When CaV2O4 (space group Fd-3m) is calculated with r2SCAN, the net magnetic moment is 0.57 μB/atom. When Co3Si2 (space group R-3m, #166) is calculated with PBEsol, the net magnetic moment is 0.12 μB/atom. When Ti2Cu3 (space group I4/mmm) (-0.5% biaxial strain in the (001) plane) is calculated with HSE06 (remark: doubtful: the k-mesh, or the interpolation on it, may be too coarse), the net magnetic moment is 0.30 μB/atom. We ran SCAN+rVV10 on SnMnCrO6 (space group P312, #149) and found that its net magnetic moment is 0.56 μB/atom. When Cd2Mn2SeTe3 (space group P3m1, #156) (on the lattice of Cd2Zn2SeTe3) is calculated with PBEsol, the net magnetic moment is 1.24 μB/atom. When NiCu (space group Pm-3m, #221) (on the lattice of IrCu) is calculated with HSE06, the net magnetic moment is 0.39 μB/atom. We ran HSE06 on TiCo (space group Pm-3m) (-3.6% uniaxial strain along [111]) (remark: doubtful) and found that its net magnetic moment is 0.46 μB/atom. We ran r2SCAN+rVV10 on MnPbSb2O8 (space group Cmmm, #65) (on the lattice of MnSnSb2O8) and found that its net magnetic moment is 0.40 μB/atom. When La2Co3RuGe4 (space group P-4m2) is calculated with PBEsol+SOC, the net magnetic moment is 0.12 μB/atom. We ran PBEsol+U on LaMnSbO6 (space group P312, #149) (+2% biaxial strain in the (0001) plane) and found that its net magnetic moment is 0.33 μB/atom. We ran r2SCAN on Ni2Mo3O8 (space group P6_3mc, #186) (remark: doubtful: this method may have relaxed the cell to another structure than the given one) and found that its net magnetic moment is 0.31 μB/atom. We ran OFR2 on OsRhPtNi (space group Pmmm, #47) (on the lattice of FeRhPtNi) and found that its net magnetic moment is 0.00 μB/atom.